| Compound | Space group | Theory | Bulk modulus [GPa] |
|---|---|---|---|
| Fe3Sn | Fm-3m | GGA-PBE | 142 |
| KSnAsCl<sub>2</sub> | P-6m2 | PET-OMat-S (machine-learned potential) | 17 |